{"compound": "molybdenum phosphide (MoP)", "space_group": "Pnma", "method": "DFT (PBEsol)", "formation energy per atom [eV/atom]": -0.67}
{"compound": "Sn2Ge3Se2Te3", "space_group": "Cm", "method": "DFT-LDA", "remark": "doubtful: it includes the strain energy of another functional's geometry", "formation energy per atom [eV/atom]": -0.19}
{"compound": "Nb3VNi8", "space_group": "Immm", "method": "DFT (PBEsol)", "remark": "doubtful: it relaxed to a cell whose proportions differ from the given one's by over 8%", "formation energy per atom [eV/atom]": -0.25}
{"compound": "NbTi2C", "space_group": "C2/m", "method": "RPA@r2SCAN", "formation energy per atom [eV/atom]": -0.43}
{"compound": "In5NP4", "space_group": "R3m", "method": "HSE06 hybrid DFT", "formation energy per atom [eV/atom]": -0.13}
{"compound": "SrCdZn2Sn", "space_group": "Imm2", "method": "HSE06 hybrid DFT", "formation energy per atom [eV/atom]": -0.28}
{"compound": "AlGa2AsSe2S", "space_group": "Cm", "method": "DFT (PBEsol)", "formation energy per atom [eV/atom]": -0.60}
{"compound": "BAl3N3P", "space_group": "Amm2", "method": "RPA@r2SCAN", "remark": "doubtful: it includes the strain energy of another functional's geometry", "formation energy per atom [eV/atom]": -1.06}
{"compound": "Ga3ScO6", "space_group": "P-6m2", "method": "SCAN+rVV10", "formation energy per atom [eV/atom]": -2.39}
{"compound": "PbCu2Te3", "space_group": "Imm2", "method": "optPBE-vdW", "formation energy per atom [eV/atom]": -0.09}
{"compound": "TiIn2Cl6", "space_group": "C2/m", "method": "rVV10", "formation energy per atom [eV/atom]": -1.47}
{"compound": "AgBaO2", "space_group": "P4/mmm", "method": "HSE06 hybrid DFT", "remark": "doubtful: it includes the strain energy of another functional's geometry", "formation energy per atom [eV/atom]": -1.35}
{"compound": "Hf2NiAl", "space_group": "Pmm2", "method": "DFT (PBEsol)", "formation energy per atom [eV/atom]": -0.28}
{"compound": "AlTi2", "space_group": "I4/mmm", "method": "r2SCAN meta-GGA", "formation energy per atom [eV/atom]": -0.31}
{"compound": "ordered GaP0.5Sb0.5", "space_group": "C2/m", "method": "DFT (PBEsol)", "formation energy per atom [eV/atom]": -0.04}
{"compound": "InBa5", "space_group": "P4/mmm", "method": "rev-vdW-DF2", "remark": "doubtful: it includes the strain energy of another functional's geometry", "formation energy per atom [eV/atom]": -0.13}